Within DFT-PBEsol, tetragonal Mg2TeSe in P-4m2 (remark: doubtful: it includes the strain energy of another functional's geometry) is found to have a ΔH_mix relative to MgTe (F-43m) and MgSe (F-43m) of 17.68 meV per atom.